Simulation summary

Formula	Symmetry	Case	Theory	Remark	Result
ZnSiN$_2$	R3m, rhombohedral	-	DFT-PBE	-	shear modulus (Hill average) 90.25 GPa; Young's modulus (Hill average) 229.6 GPa; elastic constant C11 313.4 GPa; elastic constant C12 109.9 GPa
rutile ZnF2	P42/mnm	(110) surface, 6.7 Å film	DFT-PBEsol	-	surface energy 0.42 J/m²
Mg$_6$CdZnO$_8$	P4/mmm, tetragonal	P atom occupying an O lattice site (next to 6 Mg), 1 in 16	SevenNet-0+D3(BJ) (machine-learned potential)	-	substitution energy 6.74 eV
Bi3SbTe6	-	neutral Te vacancy (site 1 of 6) in a sheet, 20-atom cell	DFT (LDA)	doubtful	ionization energy 5.03 eV
K2AgInCl6	Fm-3m	-	DFT-PBEsol	-	density 3.155 g/cm³; mean distance to the nearest neighbour 2.748 Å; lattice constant a 10.26 Å; mean distance from K to its 12 nearest neighbours 3.629 Å
BaAlSiH	P3m1, trigonal	(11$\bar{2}$0) face, 8.6 Å film	DFT-PBEsol	-	surface energy 0.93 J/m²
BaSi$_2$	P6/mmm, hexagonal	(11$\bar{2}$0) face, 6.2 Å film	PW91	-	work function 3.25 eV
Ag	-	film with its surfaces parallel to the (10$\bar{1}$0) planes, about 7 Å thick, with Al for the outermost Ag	WC	-	work function 4.54 eV